First-principles data

r2SCAN predicts that Hf3 O8 Zr1 (space group #2) has a Frohlich coupling (hole) of 3.5 and a Frohlich coupling (electron) of 2.9.